formula; symmetry; functional; result
intermetallic Sc5IrCu4; P4/mmm, No. 123; r²SCAN; "avg. Bader charge (Sc) 1.53 e; avg. Bader charge (Ir) -1.89 e; avg. Bader charge (Cu) -1.44 e"
intermetallic Y6Pd5Au; Immm, No. 71; r²SCAN; "avg. Bader charge (Y) 1.67 e; avg. Bader charge (Pd) -1.65 e; avg. Bader charge (Au) -1.76 e"
strontium manganese protactinium sulfide (Sr2MnPaS6); P2_1/c, No. 14; r²SCAN; "avg. Bader charge (Sr) 1.57 e; avg. Bader charge (Mn) 1.38 e; avg. Bader charge (Pa) 2.29 e; avg. Bader charge (S) -1.13 e"
Li2VAsO7C; P2_1/m, No. 11; r²SCAN; "avg. Bader charge (Li) 0.93 e; avg. Bader charge (V) 1.96 e; avg. Bader charge (C) 2.35 e; avg. Bader charge (As) 2.85 e; avg. Bader charge (O) -1.29 e"
C7H18N2O6; P2_1, No. 4; r2SCAN+rVV10; "avg. Bader charge (C) 0.69 e; avg. Bader charge (H) 0.28 e; avg. Bader charge (O) -1.27 e; avg. Bader charge (N) -1.13 e"
lanthanum scandium sulfide (LaScS3); Pnma, No. 62; r²SCAN; "avg. Bader charge (La) 1.97 e; avg. Bader charge (Sc) 1.88 e; avg. Bader charge (S) -1.28 e"
intermetallic NiBi3; Im-3, No. 204; r2SCAN+rVV10; "avg. Bader charge (Ni) -0.26 e; avg. Bader charge (Bi) 0.09 e"
Tl3SO4F; P-43m, No. 215; r²SCAN; "avg. Bader charge (Tl) 0.83 e; avg. Bader charge (S) 4.03 e; avg. Bader charge (O) -1.43 e; avg. Bader charge (F) -0.82 e"
Mo6Fe3PtN2; P21; r²SCAN; "avg. Bader charge (Mo) 0.73 e; avg. Bader charge (Fe) 0.01 e; avg. Bader charge (Pt) -1.36 e; avg. Bader charge (N) -1.54 e"
lanthanum nickel indium phosphide (La2Ni4InP3); P-4m2, No. 115; r²SCAN; "avg. Bader charge (La) 1.53 e; avg. Bader charge (Ni) -0.17 e; avg. Bader charge (In) 0.29 e; avg. Bader charge (P) -0.89 e"
sodium bismuth rhodium oxide (NaBi2RhO6); R3, No. 146; r²SCAN; "avg. Bader charge (Na) 0.87 e; avg. Bader charge (Bi) 2.14 e; avg. Bader charge (Rh) 1.51 e; avg. Bader charge (O) -1.11 e"
Sr5Au2Bi5; C2/m; r2SCAN+rVV10; "avg. Bader charge (Sr) 1.40 e; avg. Bader charge (Au) -0.93 e; avg. Bader charge (Bi) -1.02 e"
B2TeO5; C2/c, No. 15; r2SCAN+rVV10; "avg. Bader charge (B) 2.43 e; avg. Bader charge (Te) 2.54 e; avg. Bader charge (O) -1.48 e"
C5H11NNiO7S; P21; r2SCAN+rVV10; "avg. Bader charge (N) -1.10 e; avg. Bader charge (H) 0.42 e; avg. Bader charge (Ni) 1.34 e; avg. Bader charge (C) 0.78 e; avg. Bader charge (O) -1.26 e; avg. Bader charge (S) 0.02 e"
Cm2GeCl2; P-3m1; r2SCAN+rVV10; "mean net Bader charge per curium atom 1.64 e; avg. Bader charge (Ge) -1.77 e; avg. Bader charge (Cl) -0.76 e"
C38H30CuN4O4; P-1, No. 2; r2SCAN+rVV10; "avg. Bader charge (N) -0.99 e; avg. Bader charge (H) 0.10 e; avg. Bader charge (Cu) 1.15 e; avg. Bader charge (C) 0.10 e; avg. Bader charge (O) -1.01 e"